Relaxed structures from a DFT study of these cases:
- an O vacancy with 2 N in place of 2 O beside it near the interface of amorphous La2O3 on amorphous SiO2
- an O vacancy near the interface of amorphous La2O3 on amorphous SiO2

They can include metastable forms and reference structures, such as a clean host or a free molecule. Learned potentials proposed many of the starting structures, and made any amorphous part.

A periodic cell (La36N2O121Si35, charge +1, net moment 1 μB), relaxed in r2SCAN:
194
Lattice="11 0 0 0 11 0 0 0 26.0342" pbc="T T T"
La 4.956 10.459 0.102
La 1.336 0.875 0.342
O 4.652 5.818 0.3
O 5.886 8.13 0.305
O 0.934 8.177 0.444
O 7.416 10.86 0.634
La 8.696 2.994 0.728
O 2.62 3.562 0.654
O 9.978 0.456 0.782
La 10.092 6.601 0.84
O 0.043 3.273 0.957
O 3.041 10.539 1.026
La 2.598 6.72 1.511
O 5.423 3.11 1.657
O 8.595 5.029 2.042
La 7.234 9.008 2.473
O 5.359 10.531 2.487
O 0.51 5.993 2.608
O 9.521 8.403 2.621
La 6.245 5.324 2.744
O 1.405 1.081 2.776
O 8.572 2.114 2.829
La 3.018 3.365 3.026
La 10.117 0.163 3.217
O 3.897 5.547 3.29
O 2.512 8.145 3.314
La 3.06 10.461 3.399
La 6.385 1.523 3.543
La 10.144 4.066 3.806
O 6.328 7.472 3.982
La 0.223 7.661 4.203
O 8.006 10.415 4.282
O 6.407 3.894 4.383
O 3.793 1.84 4.515
O 1.43 3.718 4.701
O 10.361 1.851 4.878
O 0.609 10.076 4.861
La 4.02 7.352 5.16
O 10.206 5.64 5.484
La 1.477 1.582 5.631
O 3.495 9.847 5.744
O 6.42 1.438 5.887
La 7.616 8.499 5.987
O 1.722 7.424 6.1
La 8.714 1.05 6.335
La 5.222 3.556 6.291
La 1.487 5.121 6.649
O 3.868 5.501 6.766
O 5.56 8.095 6.962
La 1.462 9.536 7.015
La 5.124 10.71 7.268
O 7.581 10.299 7.43
O 8.969 3.041 7.53
O 1.679 2.78 7.586
O 9.116 7.879 7.556
O 10.675 0.165 7.718
La 8.956 5.526 7.811
O 6.549 4.789 7.941
O 5.079 2.025 8.222
O 0.157 5.22 8.525
O 2.954 10.697 8.489
La 5.173 6.605 8.801
La 7.156 2.775 9.141
La 9.276 9.764 9.122
La 10.642 2.641 9.171
La 3.11 2.087 9.375
O 8.844 1.228 9.976
O 8.933 4.329 10.035
O 6.984 6.713 10.425
O 0.198 8.617 10.431
N 3.093 6.991 10.537
O 1.288 3.484 10.629
La 1.011 5.913 10.553
La 2.458 9.555 10.666
N 4.211 7.773 10.937
O 2.544 0.858 11.188
O 4.043 3.622 11.303
O 6.616 2.712 11.431
O 8.533 9.741 11.392
La 6.342 8.682 11.592
La 8.085 5.268 11.926
La 8.305 1.018 12.2
Si 5.334 3.29 12.222
O 5.909 10.949 12.42
La 2.009 2.537 12.6
O 10.549 6.238 12.608
La 10.188 8.732 12.655
O 10.887 1.562 12.787
La 4.013 6.177 12.763
O 5.804 4.688 12.902
O 1.575 9.467 12.934
O 1.788 5.051 13.156
O 4.744 2.189 13.328
O 8.69 3.313 13.262
O 8.11 7.551 13.324
Si 5.078 0.6 13.618
Si 0.443 5.644 13.837
O 5.612 7.638 13.793
O 3.629 10.924 13.948
O 9.652 10.664 13.994
Si 10.678 0.871 14.244
Si 2.204 10.183 14.225
Si 7.045 7.706 14.543
Si 9.358 3.472 14.705
O 10.595 4.564 14.691
O 1.177 0.36 14.771
O 0.879 6.901 14.847
O 6.07 0.568 14.913
O 10.02 2.052 15.206
O 2.482 8.979 15.299
O 7.212 9.16 15.277
O 3.419 6.398 15.389
O 8.19 4.042 15.715
O 7.347 6.579 15.691
Si 2.151 7.453 15.697
Si 6.653 10.496 15.975
O 5.542 4.794 16.139
Si 7.155 5.119 16.35
Si 4.142 5.462 16.574
O 7.828 0.219 16.824
O 3.023 4.35 16.953
O 5.418 10.141 16.961
O 2.003 7.45 17.311
O 0.881 2.947 17.727
O 4.369 6.465 17.827
O 7.463 5.107 17.96
Si 8.262 1.092 18.097
O 9.861 1.337 18.11
O 7.491 2.517 18.19
Si 2.311 3.549 18.168
Si 3.225 7.484 18.395
Si 5.138 9.877 18.517
O 3.328 2.361 18.574
O 3.842 8.937 18.629
Si 10.676 2.578 18.751
O 9.643 3.823 18.934
Si 8.017 3.893 18.881
O 6.474 9.178 19.157
O 4.797 0.264 19.293
O 1.929 4.503 19.43
O 7.896 0.347 19.478
Si 3.694 1.335 19.768
O 2.688 6.967 19.804
Si 7.574 9.912 20.098
O 0.294 2.186 20.205
O 2.366 0.554 20.269
O 8.99 9.15 20.346
O 7.466 3.999 20.41
Si 2.453 5.557 20.532
O 4.287 2.247 20.982
O 3.864 4.94 21.043
Si 1.023 1.017 21.061
O 10.982 10.796 21.172
O 0.327 8.205 21.303
Si 10.232 9.39 21.387
O 6.788 10.165 21.485
Si 4.296 3.613 21.838
O 1.449 5.897 21.771
Si 7.333 3.796 21.999
Si 1.317 7.434 22.333
O 2.866 7.987 22.343
O 1.517 1.575 22.501
O 7.896 2.354 22.525
O 5.765 3.84 22.456
O 8.047 5.006 22.788
O 9.554 9.394 22.848
Si 6.255 10.06 22.965
O 3.297 3.485 23.118
O 4.724 9.604 23.194
Si 3.855 8.277 23.569
O 6.291 0.516 23.684
Si 2.303 2.309 23.706
O 0.812 7.694 23.849
O 7.15 9.008 23.799
Si 7.484 1.622 23.919
O 4.876 7.096 23.983
Si 8.726 8.681 24.002
O 8.935 7.098 24.098
Si 8.268 5.615 24.268
O 8.75 0.816 24.558
O 1.149 3.036 24.626
O 3.258 1.491 24.724
O 0.946 10.258 24.767
O 3.031 8.595 24.938
O 6.931 2.661 25.004
Si 1.337 8.754 25.035
O 6.845 5.848 25.065
O 9.221 4.809 25.235
Si 5.577 6.818 25.45
O 9.148 9.277 25.452
La 4.776 3.527 25.582
O 1.085 5.532 25.89
Si 8.825 10.831 25.895
Si 1.158 3.956 26.028

A periodic cell (La36N2O121Si35, charge +4, net moment 2 μB), relaxed in r2SCAN:
194
Lattice="11 0 0 0 11 0 0 0 26.0342" pbc="T T T"
La 5.009 10.459 0.01
La 1.375 0.864 0.307
O 4.703 5.831 0.35
O 5.947 8.131 0.328
O 0.965 8.178 0.447
La 8.765 2.972 0.644
O 2.675 3.651 0.633
O 7.46 10.856 0.66
O 10.021 0.456 0.771
La 10.115 6.612 0.756
O 0.105 3.292 1.002
O 3.122 10.573 1
La 2.613 6.718 1.452
O 5.439 3.149 1.691
O 8.637 5.04 2.012
La 7.257 9.013 2.452
O 5.422 10.545 2.5
O 0.54 6.014 2.573
La 6.306 5.316 2.708
O 9.563 8.504 2.657
O 1.454 1.065 2.826
O 8.637 2.108 2.78
La 3.075 3.384 2.972
La 10.143 0.143 3.191
O 2.573 8.146 3.301
La 3.144 10.463 3.329
La 6.452 1.553 3.427
O 3.967 5.533 3.39
La 10.179 4.055 3.695
O 6.354 7.511 4.051
La 0.252 7.669 4.147
O 6.577 3.909 4.383
O 8.047 10.418 4.366
O 3.86 1.925 4.562
O 1.451 3.725 4.645
O 10.355 1.857 4.902
O 0.609 10.082 4.926
La 4.051 7.355 5.082
La 1.515 1.587 5.529
O 10.257 5.651 5.454
O 3.519 9.915 5.722
O 6.42 1.426 5.837
La 7.583 8.54 5.997
O 1.777 7.435 6.107
La 5.277 3.529 6.172
La 8.687 1.043 6.294
La 1.545 5.104 6.56
O 3.927 5.484 6.844
O 5.533 8.145 7.048
La 1.548 9.55 6.959
La 5.122 10.842 7.157
O 7.508 10.35 7.544
O 1.756 2.763 7.565
O 8.985 3 7.608
La 9.054 5.503 7.599
O 8.983 7.858 7.664
O 10.71 0.199 7.87
O 6.641 4.874 7.862
O 5.19 2.114 8.255
O 0.201 5.177 8.436
O 3.064 10.774 8.542
La 5.19 6.474 8.611
La 10.712 2.483 9.073
La 9.278 9.795 9.134
La 7.223 2.935 9.206
La 3.184 2.219 9.348
O 8.843 1.296 10.069
O 8.962 4.642 10.107
N 3.041 7.051 10.44
La 0.668 5.761 10.539
O 0.089 8.714 10.47
O 1.205 3.543 10.626
La 2.149 9.844 10.655
N 3.866 7.928 10.799
O 6.293 6.507 10.87
O 2.416 1.007 11.127
O 4.026 3.744 11.376
O 8.393 9.682 11.371
O 6.573 2.739 11.484
La 6.337 8.669 11.733
La 7.991 5.239 12.077
La 8.274 1.042 12.259
Si 5.282 3.265 12.297
O 5.742 10.906 12.301
La 1.916 2.612 12.645
O 10.451 6.223 12.672
La 10.11 8.72 12.724
O 10.891 1.506 12.832
La 4.097 6.075 12.779
O 1.469 9.484 12.931
O 5.749 4.57 13.139
O 1.777 5.135 13.06
O 4.613 2.118 13.281
O 8.698 3.282 13.274
O 8.003 7.574 13.321
Si 4.985 0.54 13.57
Si 0.437 5.637 13.845
O 5.544 7.647 13.823
O 3.548 10.868 13.91
O 9.584 10.645 13.983
Si 10.647 0.818 14.293
Si 2.139 10.126 14.251
O 10.691 4.439 14.633
Si 6.983 7.709 14.603
Si 9.378 3.438 14.726
O 1.111 0.267 14.847
O 6.062 0.513 14.79
O 0.854 6.856 14.871
O 9.977 2 15.229
O 2.486 8.89 15.245
O 7.173 9.165 15.289
O 3.417 6.314 15.356
O 8.233 4.084 15.696
O 7.315 6.563 15.69
Si 2.16 7.379 15.701
Si 6.627 10.532 15.965
O 5.558 4.747 16.151
Si 7.157 5.101 16.377
Si 4.149 5.404 16.583
O 7.809 0.281 16.764
O 3.028 4.3 16.948
O 5.388 10.221 16.943
O 2.02 7.399 17.303
O 0.879 2.931 17.731
O 4.383 6.44 17.801
O 7.486 5.111 17.969
Si 8.252 1.102 18.083
O 9.852 1.334 18.106
O 7.489 2.53 18.182
Si 2.311 3.521 18.183
Si 3.248 7.461 18.388
Si 5.135 9.885 18.502
O 3.327 2.34 18.601
O 3.852 8.925 18.569
Si 10.677 2.564 18.763
Si 8.025 3.89 18.899
O 9.647 3.812 18.954
O 6.482 9.166 19.097
O 4.798 0.243 19.319
O 7.871 0.329 19.441
O 1.94 4.504 19.423
Si 3.696 1.316 19.796
O 2.729 6.961 19.806
Si 7.578 9.885 20.059
O 0.305 2.176 20.211
O 2.373 0.534 20.299
O 9.004 9.147 20.321
O 7.451 3.997 20.416
Si 2.469 5.549 20.529
O 4.29 2.228 21.012
O 3.877 4.926 21.045
Si 1.027 1.009 21.073
O 10.977 10.799 21.191
O 0.35 8.208 21.298
Si 10.242 9.383 21.368
O 6.782 10.1 21.454
Si 4.305 3.606 21.845
O 1.466 5.894 21.768
Si 7.333 3.797 22.001
Si 1.334 7.431 22.323
O 2.891 7.97 22.358
O 1.523 1.577 22.517
O 7.916 2.365 22.535
O 5.77 3.827 22.489
O 8.044 5.016 22.785
O 9.56 9.37 22.834
Si 6.278 10.027 22.94
O 3.312 3.499 23.142
O 4.749 9.588 23.239
Si 3.88 8.249 23.578
O 6.325 0.488 23.66
Si 2.32 2.312 23.704
O 0.828 7.695 23.847
O 7.168 8.993 23.809
Si 7.498 1.606 23.905
O 4.907 7.077 24.014
Si 8.745 8.671 23.996
O 8.957 7.088 24.144
Si 8.285 5.604 24.26
O 8.771 0.824 24.572
O 3.285 1.506 24.735
O 1.166 3.016 24.656
O 0.989 10.255 24.776
O 6.93 2.617 25.02
O 3.058 8.564 24.958
Si 1.366 8.743 25.023
O 6.875 5.819 25.098
O 9.255 4.788 25.212
O 9.178 9.272 25.45
La 4.81 3.561 25.519
Si 5.624 6.818 25.472
O 1.08 5.545 25.866
Si 8.861 10.824 25.891
Si 1.189 3.97 26.024

A periodic cell (La36N2O121Si35, net moment 2 μB), relaxed in r2SCAN:
194
Lattice="11 0 0 0 11 0 0 0 26.0342" pbc="T T T"
La 4.866 10.484 0.136
O 4.698 5.723 0.324
La 1.368 0.906 0.39
O 5.846 8.056 0.389
O 0.905 8.169 0.406
O 7.436 10.853 0.649
O 2.678 3.451 0.694
O 9.985 0.509 0.779
La 8.667 3.058 0.829
O 0.112 3.392 0.914
La 10.247 6.448 0.901
O 2.924 10.364 1.104
La 2.751 6.973 1.419
O 6.182 3.336 1.532
O 8.672 5.004 2.249
O 9.565 8.278 2.547
La 7.257 8.992 2.451
O 5.348 10.488 2.528
O 0.858 6.046 2.571
La 6.208 5.373 2.715
O 1.335 1.168 2.849
O 8.472 1.989 2.901
La 2.243 3.764 3.096
La 10.101 0.146 3.21
La 6.269 1.599 3.267
O 3.878 5.52 3.324
O 2.616 8.228 3.335
La 3.014 10.516 3.434
O 6.299 7.509 3.967
La 0.206 7.616 4.147
La 9.272 4.083 4.416
O 8.154 10.176 4.388
O 6.706 3.965 4.457
O 3.409 2.475 4.701
O 0.649 10.039 4.801
O 10.172 1.74 4.916
O 0.778 3.968 4.927
La 4.039 7.373 5.129
O 9.396 6.146 5.516
O 6.193 1.297 5.64
La 1.265 1.687 5.664
O 3.484 9.841 5.742
La 7.756 8.299 5.931
La 5.125 3.495 6.13
O 1.663 7.4 6.077
La 8.479 0.974 6.254
La 1.541 5.16 6.786
O 3.858 5.499 6.795
O 5.601 8.037 6.93
La 1.423 9.548 6.963
La 5.132 10.607 7.237
O 8.881 3.133 7.369
O 7.553 10.259 7.417
O 10.695 0.251 7.646
O 1.649 2.825 7.638
O 9.168 7.977 7.767
O 6.482 4.799 8.01
La 8.827 5.7 8.035
O 5.08 1.996 8.123
O 2.927 10.648 8.492
O 0.099 5.268 8.56
La 5.141 6.573 8.749
La 10.579 2.688 9.063
La 7.099 2.802 9.079
La 9.294 9.845 9.102
La 3.111 2.021 9.327
O 8.818 1.265 9.92
O 8.91 4.301 10.066
O 7.109 6.731 10.339
N 3.093 6.952 10.549
O 0.23 8.622 10.466
O 1.249 3.441 10.598
La 1.009 5.884 10.587
La 2.481 9.521 10.653
N 4.237 7.707 10.928
O 2.567 0.823 11.178
O 4.025 3.573 11.262
O 6.605 2.696 11.398
O 8.537 9.769 11.383
La 6.37 8.661 11.537
La 8.07 5.258 11.931
La 8.306 1.03 12.152
Si 5.316 3.262 12.185
O 5.916 10.916 12.42
La 1.988 2.506 12.546
O 10.55 6.231 12.632
La 10.2 8.736 12.628
O 10.869 1.521 12.773
La 4.005 6.175 12.776
O 5.781 4.67 12.858
O 1.602 9.431 12.942
O 1.785 5.031 13.153
O 4.75 2.167 13.308
O 8.702 3.309 13.255
O 8.116 7.552 13.297
Si 5.086 0.579 13.61
O 5.624 7.634 13.777
Si 0.45 5.63 13.851
O 9.645 10.637 14.007
O 3.641 10.904 13.961
Si 10.671 0.843 14.236
Si 2.213 10.164 14.228
Si 7.058 7.708 14.521
Si 9.369 3.455 14.698
O 10.605 4.545 14.704
O 1.178 0.341 14.758
O 6.077 0.559 14.909
O 0.898 6.872 14.873
O 10.027 2.035 15.197
O 2.479 8.971 15.323
O 7.231 9.153 15.272
O 3.442 6.398 15.397
O 8.197 4.024 15.705
O 7.368 6.568 15.66
Si 2.166 7.442 15.717
Si 6.662 10.486 15.968
O 5.564 4.788 16.13
Si 7.177 5.116 16.336
Si 4.166 5.455 16.573
O 7.817 0.216 16.84
O 3.046 4.344 16.947
O 5.421 10.106 16.941
O 2.03 7.426 17.332
O 0.933 2.897 17.708
O 4.404 6.45 17.829
O 7.5 5.112 17.942
Si 8.27 1.087 18.11
O 9.873 1.316 18.103
O 7.521 2.523 18.202
Si 2.342 3.538 18.165
Si 3.259 7.458 18.412
Si 5.163 9.858 18.504
O 3.382 2.377 18.582
O 3.871 8.914 18.64
Si 10.71 2.555 18.722
O 9.702 3.825 18.86
Si 8.075 3.905 18.864
O 6.508 9.173 19.136
O 4.822 0.251 19.263
O 1.931 4.501 19.412
O 7.902 0.349 19.494
Si 3.732 1.325 19.76
O 2.744 6.932 19.822
Si 7.589 9.904 20.106
O 2.388 0.552 20.229
O 0.313 2.179 20.184
O 9.015 9.153 20.332
O 7.587 4.041 20.403
Si 2.463 5.524 20.545
Si 1.051 1.012 21.041
O 4.345 2.201 20.981
O 3.845 4.868 21.07
O 0.008 10.796 21.156
O 0.359 8.213 21.275
Si 10.254 9.39 21.381
O 6.787 10.112 21.487
O 1.451 5.897 21.767
Si 4.363 3.562 21.853
Si 7.424 3.793 21.988
Si 1.336 7.442 22.322
O 2.894 7.973 22.349
O 5.847 3.847 22.381
O 1.564 1.579 22.464
O 7.97 2.328 22.463
O 8.133 4.977 22.817
O 9.568 9.397 22.834
Si 6.276 10.062 22.986
O 3.433 3.374 23.168
O 4.746 9.596 23.218
O 6.324 0.544 23.644
Si 3.866 8.274 23.592
Si 2.37 2.234 23.707
O 0.802 7.733 23.816
O 7.176 9.021 23.825
Si 7.551 1.624 23.88
O 4.864 7.089 24.033
Si 8.758 8.692 24.015
O 8.978 7.109 24.068
Si 8.313 5.633 24.286
O 8.779 0.773 24.522
O 1.245 3.024 24.603
O 3.244 1.331 24.712
O 0.93 10.297 24.776
O 7.054 2.714 24.925
O 3.003 8.608 24.931
Si 1.306 8.788 25.016
O 6.892 5.883 25.052
O 9.252 4.853 25.294
Si 5.588 6.762 25.483
O 9.183 9.296 25.455
La 4.868 3.332 25.712
O 1.309 5.543 25.835
Si 8.842 10.848 25.895
Si 1.288 3.965 25.988

A periodic cell (La36N2O121Si35, charge +4), relaxed in r2SCAN:
194
Lattice="11 0 0 0 11 0 0 0 26.0342" pbc="T T T"
Si 1.248 3.938 0.001
O 4.605 5.862 0.215
O 5.872 8.161 0.271
La 1.367 0.863 0.371
O 0.941 8.196 0.372
O 2.701 3.502 0.646
O 7.427 10.908 0.566
La 8.732 2.97 0.664
La 10.208 6.527 0.68
O 9.987 0.492 0.783
O 0.103 3.36 1.014
O 3.084 10.51 1.04
La 2.682 6.89 1.401
O 5.565 3.256 1.72
O 8.717 5.071 2.004
La 7.271 9.074 2.332
O 0.651 6.057 2.508
O 5.437 10.615 2.472
O 9.557 8.642 2.742
O 8.648 2.164 2.811
La 6.443 5.327 2.802
O 1.463 1.124 2.886
La 3.127 3.567 2.986
La 10.132 0.174 3.247
O 4.06 5.674 3.247
O 2.596 8.24 3.308
La 3.195 10.535 3.378
La 6.442 1.552 3.515
La 10.319 4.042 3.614
O 6.427 7.558 3.943
La 0.293 7.707 4.115
O 7.998 10.546 4.309
O 3.96 2.063 4.454
O 6.689 4.034 4.606
O 1.544 3.855 4.726
O 0.576 10.108 4.947
O 10.384 1.942 5.001
La 4.068 7.32 5.034
O 10.287 5.668 5.321
La 1.583 1.675 5.49
La 7.594 8.595 5.836
O 3.465 10.145 5.835
O 6.342 1.354 5.923
O 1.761 7.472 6.093
La 8.618 1.048 6.332
La 5.247 3.487 6.253
O 3.942 5.485 6.625
La 1.533 5.214 6.734
O 5.542 8.2 6.813
La 1.552 9.612 6.974
La 8.868 5.37 7.152
O 1.796 2.853 7.539
O 8.917 7.703 7.513
La 5.145 10.661 7.453
O 7.609 10.272 7.551
O 8.73 2.991 7.679
O 10.617 0.136 7.888
O 6.592 4.936 8.05
O 5.199 2.066 8.401
O 10.714 4.964 8.506
La 5.143 6.732 8.639
O 2.976 10.889 8.641
La 10.701 2.448 8.917
La 9.364 9.489 9.016
N 2.672 6.477 9.179
La 7.038 3.018 9.336
La 3.127 2.277 9.394
O 5 8.932 9.792
O 8.898 1.8 10.23
N 3.063 6.499 10.347
La 0.623 5.837 10.521
O 10.959 8.21 10.481
O 1.117 3.428 10.605
La 2.97 9.893 10.761
O 2.602 1.022 11.217
O 6.402 6.371 11.2
O 8.494 9.802 11.245
O 4.037 3.735 11.445
La 6.433 8.75 11.601
O 6.509 2.581 11.66
La 8.432 1.126 12.272
O 4.921 10.489 12.311
Si 5.211 3.149 12.416
La 1.82 2.601 12.638
La 10.215 8.72 12.645
La 4.085 6.024 12.657
La 7.735 5.424 12.824
O 10.322 6.152 12.792
O 1.619 9.445 12.895
O 10.931 1.306 12.977
O 1.733 5.131 13.004
O 4.495 1.992 13.325
O 8.841 3.34 13.252
O 5.619 4.43 13.341
O 8.066 7.798 13.432
Si 4.701 0.391 13.628
O 5.584 7.588 13.781
Si 0.419 5.573 13.859
O 9.383 10.576 13.994
O 3.293 0.042 14.337
Si 10.535 0.621 14.411
Si 2.048 9.999 14.354
O 6.039 0.275 14.572
Si 6.953 7.788 14.639
Si 9.465 3.367 14.746
O 10.815 4.304 14.689
O 0.851 6.757 14.909
O 0.82 10.839 15.052
O 2.548 8.723 15.223
O 9.917 1.895 15.271
O 3.445 6.18 15.336
O 7.34 6.427 15.475
O 8.267 4.054 15.635
O 7.05 9.068 15.591
Si 2.189 7.236 15.703
Si 6.557 10.565 15.959
O 5.615 4.658 16.202
Si 7.196 5.059 16.361
Si 4.187 5.314 16.578
O 7.743 0.405 16.666
O 3.076 4.212 16.966
O 5.308 10.456 16.965
O 2.05 7.263 17.306
O 0.894 2.881 17.742
O 4.438 6.381 17.769
O 7.591 5.171 17.926
Si 8.211 1.152 18.03
O 9.817 1.344 18.101
O 7.492 2.603 18.155
Si 2.32 3.485 18.206
Si 3.3 7.4 18.356
O 3.864 8.888 18.445
Si 5.098 9.911 18.474
O 3.323 2.316 18.681
Si 10.678 2.547 18.768
Si 8.065 3.939 18.889
O 9.68 3.823 18.951
O 6.464 9.177 19.01
O 4.746 0.177 19.413
O 7.791 0.351 19.358
O 1.925 4.521 19.394
O 2.836 6.936 19.805
Si 3.663 1.272 19.865
Si 7.549 9.899 19.988
O 0.292 2.173 20.223
O 8.992 9.191 20.242
O 2.326 0.494 20.327
O 7.467 4.064 20.391
Si 2.474 5.539 20.518
Si 0.996 1.006 21.102
O 4.268 2.161 21.091
O 3.831 4.852 21.074
O 0.331 8.235 21.225
O 10.919 10.824 21.221
Si 10.205 9.391 21.324
O 6.774 10.077 21.397
O 1.459 5.935 21.73
Si 4.298 3.558 21.889
Si 7.341 3.842 21.977
Si 1.322 7.478 22.262
O 2.868 8.044 22.294
O 1.528 1.576 22.529
O 7.953 2.42 22.5
O 5.78 3.831 22.462
O 8.027 5.072 22.764
O 9.514 9.325 22.78
Si 6.28 10.059 22.892
O 3.352 3.442 23.22
O 4.737 9.656 23.186
Si 3.866 8.315 23.51
O 6.364 0.529 23.582
Si 2.342 2.245 23.745
O 0.807 7.748 23.783
O 7.142 9.019 23.784
Si 7.527 1.647 23.863
O 4.901 7.142 23.924
Si 8.715 8.687 23.986
O 8.928 7.107 24.187
Si 8.249 5.623 24.256
O 8.806 0.876 24.533
O 1.185 2.953 24.69
O 3.295 1.399 24.756
O 0.96 10.312 24.761
O 3.037 8.624 24.89
O 6.941 2.644 24.982
Si 1.341 8.796 24.961
O 6.826 5.832 25.069
O 9.22 4.787 25.194
Si 5.571 6.852 25.398
O 9.17 9.32 25.416
La 4.851 3.597 25.557
O 1.206 5.512 25.829
Si 8.858 10.873 25.851
La 4.94 10.513 25.995

A periodic cell (La36N2O121Si35, charge +4), relaxed in r2SCAN:
194
Lattice="11 0 0 0 11 0 0 0 26.0342" pbc="T T T"
La 4.98 10.452 0.006
La 1.344 0.881 0.287
O 4.712 5.818 0.295
O 5.923 8.135 0.298
O 0.943 8.194 0.414
La 8.774 2.969 0.648
O 2.669 3.666 0.603
La 10.107 6.612 0.75
O 7.446 10.851 0.663
O 10.011 0.435 0.784
O 0.108 3.281 0.954
O 3.082 10.591 0.982
La 2.618 6.733 1.365
O 5.429 3.141 1.686
O 8.623 5.012 2.009
La 7.246 8.979 2.433
O 0.542 5.987 2.543
O 5.385 10.509 2.478
O 9.542 8.435 2.583
La 6.307 5.277 2.707
O 1.395 1.098 2.822
O 8.599 2.08 2.786
La 2.98 3.467 2.959
La 10.107 0.14 3.201
O 3.948 5.585 3.226
O 2.535 8.157 3.227
La 3.088 10.468 3.301
La 6.384 1.538 3.359
La 10.119 4.062 3.74
O 6.37 7.46 4.006
La 0.235 7.644 4.096
O 6.554 3.88 4.423
O 8.073 10.295 4.397
O 3.819 1.986 4.489
O 1.389 3.787 4.681
La 4.023 7.32 4.943
O 0.588 10.064 4.862
O 10.29 1.863 4.956
La 1.488 1.601 5.457
O 10.121 5.67 5.454
O 6.329 1.273 5.736
O 3.457 9.928 5.668
O 1.745 7.399 6.048
La 7.614 8.448 5.982
La 5.223 3.388 6.162
La 8.578 0.993 6.292
O 3.933 5.423 6.533
La 1.469 5.129 6.676
O 5.486 8.102 6.931
La 1.514 9.513 6.912
La 5.119 10.673 7.122
O 1.78 2.704 7.495
O 7.53 10.249 7.543
La 8.845 5.415 7.568
O 8.704 2.932 7.693
O 8.986 7.78 7.726
O 10.654 0.113 7.857
O 6.41 4.796 8.026
O 5.204 1.895 8.234
O 10.867 4.803 8.356
La 4.841 6.419 8.415
O 3.078 10.546 8.536
La 10.68 2.392 8.933
N 2.425 6.243 9.127
La 9.296 9.682 9.156
La 3.141 1.976 9.269
La 7.031 2.88 9.327
O 8.845 1.41 10.145
N 2.932 6.223 10.246
O 8.761 5.12 10.301
La 0.343 5.693 10.471
O 1.065 3.43 10.588
O 0.134 8.565 10.56
La 2.337 9.613 10.693
O 4.194 3.333 10.99
O 2.385 0.824 11.085
O 4.316 8.312 11.257
O 8.456 9.76 11.428
O 6.777 2.957 11.73
La 6.299 9.085 12.055
Si 5.278 3.404 12.176
La 8.47 1.174 12.328
La 8.036 5.229 12.365
O 5.883 0.274 12.479
La 1.947 2.589 12.503
O 5.486 4.946 12.665
La 3.781 6.498 12.72
O 10.417 6.223 12.832
La 10.177 8.738 12.778
O 10.961 1.544 12.97
O 1.57 9.524 12.99
O 1.757 5.082 13.121
O 4.656 2.433 13.387
O 8.958 3.395 13.368
O 7.993 7.612 13.374
Si 5.014 0.857 13.713
O 3.587 0.087 13.921
Si 0.482 5.665 13.938
O 5.539 7.677 13.894
O 9.666 10.677 14.086
Si 2.235 10.22 14.287
Si 10.721 0.848 14.426
Si 6.975 7.771 14.655
O 0.968 6.982 14.831
Si 9.516 3.524 14.878
O 10.784 4.562 14.903
O 1.177 0.28 14.965
O 5.997 0.744 14.995
O 2.666 8.974 15.25
O 7.112 9.323 15.157
O 10.042 2.05 15.353
O 3.457 6.384 15.386
O 8.255 4.193 15.695
Si 2.244 7.485 15.721
O 7.346 6.695 15.804
Si 6.606 10.619 16.006
O 5.611 4.829 16.145
Si 7.194 5.196 16.432
Si 4.181 5.455 16.584
O 7.833 0.268 16.82
O 3.076 4.333 16.947
O 5.4 10.183 16.972
O 2.056 7.505 17.315
O 0.921 2.937 17.728
O 4.4 6.474 17.823
O 7.523 5.15 18.016
Si 8.291 1.121 18.114
O 9.892 1.339 18.133
O 7.54 2.559 18.162
Si 2.355 3.537 18.169
Si 3.27 7.495 18.419
Si 5.168 9.896 18.542
O 3.376 2.355 18.576
O 3.887 8.943 18.66
Si 10.723 2.578 18.768
O 9.693 3.83 18.947
Si 8.07 3.905 18.91
O 6.526 9.193 19.119
O 4.848 0.276 19.325
O 1.976 4.5 19.422
O 7.898 0.378 19.483
Si 3.731 1.341 19.783
O 2.714 6.966 19.808
Si 7.607 9.925 20.085
O 0.343 2.194 20.218
O 2.406 0.549 20.268
O 9.026 9.176 20.327
O 7.489 3.976 20.421
Si 2.481 5.551 20.532
O 4.308 2.256 21.002
Si 1.066 1.013 21.06
O 3.897 4.952 21.055
O 0.017 10.804 21.179
O 0.355 8.207 21.28
Si 10.267 9.398 21.369
O 6.8 10.145 21.469
Si 4.328 3.626 21.845
O 1.471 5.891 21.766
Si 7.358 3.787 22.007
Si 1.338 7.433 22.307
O 2.892 7.983 22.337
O 1.57 1.566 22.502
O 7.92 2.347 22.542
O 5.794 3.84 22.485
O 8.082 5.005 22.774
O 9.584 9.391 22.835
Si 6.286 10.03 22.949
O 3.336 3.505 23.14
O 4.753 9.594 23.229
Si 3.879 8.257 23.56
O 6.332 0.479 23.694
Si 2.345 2.313 23.693
O 0.829 7.705 23.825
O 7.179 8.971 23.781
Si 7.505 1.602 23.92
O 4.904 7.081 23.981
Si 8.761 8.67 23.981
O 8.993 7.088 24.111
Si 8.309 5.61 24.244
O 8.779 0.824 24.586
O 1.175 3.018 24.619
O 3.299 1.508 24.732
O 0.986 10.272 24.742
O 3.052 8.57 24.94
O 6.943 2.627 25.023
Si 1.355 8.761 24.997
O 6.898 5.849 25.063
O 9.258 4.788 25.211
Si 5.629 6.82 25.435
O 9.164 9.266 25.443
La 4.81 3.55 25.515
O 1.072 5.551 25.821
Si 8.849 10.813 25.899
Si 1.185 3.978 25.984
